Calculated properties

Task: estimate the PBEsol ΔSCF on HSE06 geometries result for a Ge atom (bonded to 2 Si at 2.42 Å and 1 Ge at 2.52 Å; 2.1 Å from the defect's centre; 0.8 Å into the Si0.5Ge0.5 from the interface) at a Ge vacancy (charge -1; spin moment 1 μB; 2.1 Å into the Si0.5Ge0.5 from the interface) in a stack of pseudomorphic Si0.5Ge0.5/Si(001) (remark: atoms' shifts narrowly missed their lab check; one small model of the interface).
Answer: Ge 2p initial-state shift with respect to the average binding energy in the interior of the Si0.5Ge0.5 without the defect -0.54 eV and screening part of ΔBE(Ge 2p) vs. avg. BE inside defect-free Si0.5Ge0.5 -0.20 eV